Computed values

Q: What does r²SCAN give for CaMg6Si2 in P4/mmm?
A: The interband ε2 (3 eV) is 9.7 and the interband ε2 (5 eV) is 3.2.

Task: estimate the r²SCAN result for half-Heusler MnRhSb.
Answer: interband ε2 (3 eV) 13 and interband ε2 (5 eV) 7.7

Q: What does r²SCAN give for GaMoPt$_6$ in P4/mmm?
A: The interband ε2 (0.5 eV) is 62, the interband ε2 (0.75 eV) is 49, the interband ε2 (1 eV) is 34, the interband ε2 (1.25 eV) is 40, the interband ε2 (1.5 eV) is 40 and the interband ε2 (2 eV) is 38.

Task: estimate the r²SCAN+rVV10 result for Hf$_2$NaTe$_4$ in P2/m.
Answer: interband ε2 (3 eV) 3.1 and interband ε2 (5 eV) 10

Task: estimate the r²SCAN result for CaCuZn in Pmma.
Answer: interband ε2 (0.5 eV) 46, interband ε2 (0.75 eV) 32, interband ε2 (1 eV) 19, interband ε2 (1.25 eV) 17, interband ε2 (1.5 eV) 13 and interband ε2 (2 eV) 5.4

Q: What does r²SCAN give for mu-Co$_7$Mo$_6$?
A: The interband ε2 (0.5 eV) is 158, the interband ε2 (0.75 eV) is 102, the interband ε2 (1 eV) is 75, the interband ε2 (1.25 eV) is 57, the interband ε2 (1.5 eV) is 44 and the interband ε2 (2 eV) is 28.

Task: estimate the r²SCAN result for AuBaSi$_3$Y in Fmmm.
Answer: interband ε2 (3 eV) 14 and interband ε2 (5 eV) 8.6

Q: What does r²SCAN give for InNbTa$_4$ in C2/m?
A: The interband ε2 (3 eV) is 17 and the interband ε2 (5 eV) is 14.